Calculations on O-deficient site (V_O) with 2 H added, close to the a-Al2O3/a-InGaZnO4 interface (1.2 angstroms inside the Al2O3 (amorphous) from interface 1) with HSE06 (remark: one site in one model; one charge is only metastable; the passivant doesn't stay bonded at the defect; includes a wider rearrangement of the stack; its depth differs with its charge; this method missed its lab check) yield a thermodynamic transition level ε(+2/0) relative to the valence band maximum of amorphous InGaZnO4 of 3.94 eV. With r2SCAN, we obtain for an O atom (bonded to 2 In and 1 Zn; 3.14 Å from the defect) at interstitial H (charge -1; as H on metal; nearest metals Zn at 1.6 Å, Zn at 1.7 Å, Ga at 2.7 Å, Zn at 3.1 Å and In at 3.1 Å) in low-density a-InGaZnO4 model with ρ = 5.24 g·cm⁻³ (remark: such values missed their lab check; a learned potential made the glass; usually not the lowest form at this charge) an electric quadrupole coupling constant C_Q of the O-17 nucleus of 4.42 MHz and an asymmetry parameter η of the electric field gradient tensor of 0.68. With RPBE-D3//r2SCAN+rVV10, we obtain for Si2H6 on the (001) face of fluorinated monoclinic HfO2 with 7.6 bridging F/nm² (0.95 intact molecules per nm²) (remark: not checked against measurements; one of several forms of this termination; the surface is metastable, as it has a lower form) an E_slab+ads − E_slab − E_ads,free of -0.48 eV. With harmonic transition-state theory on rev-vdW-DF2, we obtain for the elementary step CHNH2* → CHNH* + H* at the Si/Ti-terminated (0001) surface of Ti5Si3 (remark: this method missed its lab check on barriers; the program warned about an electronic state) a log10 of the forward rate coefficient in s⁻¹ at 200 °C of 2.2, a log10 of the forward rate coefficient in s⁻¹ at 300 °C of 4.1, a log10 of the forward rate coefficient in s⁻¹ at 400 °C of 5.4 and a log₁₀(k_−1/s⁻¹), reverse step, per site with θ = 1 for each reacting adsorbate, T = 300 °C of -12.0. With r2SCAN+rVV10, we obtain for the removal of one surface atom as SF4(g) on F-adsorbed monolayer MoS2 at a coverage of 11.5 F nm⁻² (cell area 1.40 nm²) (remark: not checked against measurements; a rebuilt layer, which a real surface needn't reach; an upper bound; its electronic state is in doubt) a minimum removal energy over the sites sampled, any ligands coming from the surface of 9.56 eV. With r2SCAN molecular dynamics, we obtain for one impact of a neutral 15 eV Ar atom on bare Si(100), with buckled dimers (p(2×2)) (incident along the normal, on a line that passes 1.79 Å from Si at the top and 0.84 Å from Si 1.4 Å below the top, slab at 0 K, depths below the host's highest atom, negative above it) (remark: one trajectory, not a mean) a ΔE_pot at 204.1 fs of 6.63 eV and a ΔE_pot at 288.1 fs of 5.08 eV. With transition-state theory on optB88-vdW//r2SCAN+rVV10, we obtain for the reaction RuCpEt(CO)2 → Ru(C5H5)Et(CO)* + CO* (RuCpEt(CO)2 = dicarbonyl(cyclopentadienyl)(ethyl)ruthenium) at a full inhibitor layer of acetic acid (bound by AcOH → C2H3O2* + ½ H2; 7.6 per nm²), less one molecule per cell, on bare ruthenium(0001) (at a gas pressure of 10 Pa, in a 1.57 nm² simulation cell) (remark: not checked against measurements; a structure isn't fully relaxed; from a constrained structure, not a true saddle; with estimated vibrations) a lg(k/s⁻¹) for the reaction starting from the adsorbed state, 250 °C of -12.7. Calculations on the reaction Si-H + HF → Si-F + H2 of one molecule with one Si-H bond in amorphous H12Si108 (a-Si:H, 10 at.% H) (at one 1.49 Å bond picked as typical, with the attacked Si bonded to 2 H and 2 Si, and the leaving H to 1 Si) with rev-vdW-DF2 on r2SCAN+rVV10 geometries (remark: barely checked against measurements; a learned potential made the glass; probably about 0.2 eV too low, to judge by coupled cluster on molecules) yield a reaction barrier measured from the molecule's most stable state beside the bond of 0.89 eV. Calculations on Ca/Si co-substituted wurtzite Al0.67Sc0.33N with cation-site fractions of 4.17% Ca and 4.17% Si (stress-free, Al28Sc16Si2Ca2N48 SQS supercell, one configuration, monodomain) with r2SCAN+rVV10 (remark: not checked against measurements) yield an elastic tensor component C11 of 290 GPa, an elastic tensor component C12 of 144 GPa, an elastic tensor component C13 of 132 GPa, an elastic tensor component C33 of 207 GPa and an elastic tensor component C44 of 94 GPa. Calculations on Ge dangling bond with two Ge and one O back bonds near the Ge(001)/GeO2 interface (0.8 Å deep in Ge, measured from interface 1) with HSE06 (remark: one site in one model; one charge is only metastable; this method failed its lab check on Si and SiC) yield a defect level for the vertical transition from charge +1 to 0, measured from the germanium valence band edge of 0.42 eV, an energy gained by relaxing the defect in charge state 0 from the geometry of charge state +1 of 0.46 eV and a ΔQ (+1/0) of 5.6 amu^½ Å. Calculations on the carbon interstitial in α-aluminium oxide (R-3c) (total magnetization (μB): 0 for q = 0, 1 for q = -1) with HISS (remark: this method missed its lab check) yield a (0/-) CTL above the VBM of 5.54 eV and a (0/-) CTL below the CBM of 3.90 eV. Calculations on an O atom (bonded to 3 In and 1 Ga; 2.48 Å from the defect) at interstitial H (charge -1; as H on metal; nearest metals In at 1.8 Å, In at 1.9 Å, Ga at 2.8 Å, Ga at 3.2 Å and In at 3.5 Å) in amorphous indium-gallium oxide (3:1 In:Ga) with r2SCAN (remark: such values missed their lab check; a learned potential made the glass; usually not the lowest form at this charge) yield an electric quadrupole coupling constant C_Q of the O-17 nucleus of 2.40 MHz and an asymmetry parameter η of the electric field gradient tensor of 0.52. Calculations on rupture of the silicon–oxygen bond of the low-k organosilicate model compound Si(OSiH3)2(CH3)-OSiH3 by the H2F3⁻ anion in an aqueous medium (3 added explicit waters, c(etchant) = 1 mol/L, along the associative path) with r2SCAN-D4/SMD//B3LYP-D4 (remark: this method missed its lab check) yield a ΔG‡ at 25 °C (maximum rise in G from the reactants or any prior minimum) of 59.1 kJ/mol and a per-bond log10 TST rate (rate in s⁻¹) for 1 M etchant at T = 25 °C of 2.4. With HSE06-D3//r2SCAN+rVV10, we obtain for Cl2 on a chlorinated rutile TiO2(110) slab with 2.6 terminal and 2.6 bridging Cl per square nanometre (0.87 intact molecules per nm²) (remark: not checked against measurements; depends on the slab's thickness) an E_slab+ads − E_slab − E_ads,free of -0.79 eV. Calculations on CsCl-type IrAl with r2SCAN (remark: not checked against measurements) yield a closed hole pocket share of the Fermi surface area of 48 % and a S_e,closed/S_FS (area ratio, closed electron pockets to total Fermi surface) of 52 %. With r2SCAN-D4/SMD//B3LYP-D4, we obtain for the aqueous cleavage of the Si-F bond of Si(SiH3)3-F (a cluster model of silicon after a halogen's etch) by acid hydrolysis with H3O⁺ (no further explicit waters, etchant at 1 mol/L, direct path with no adduct) (remark: this method missed its lab check; the change with temperature is unreliable; with so few waters the separated reactants lie too high, so the etchant seems too reactive) a per-bond log10 TST rate (rate in s⁻¹) for 1 M etchant at T = 80 °C of -15.6 and a per-bond log10 TST rate (rate in s⁻¹) for 1 M etchant at T = 160 °C of -11.3.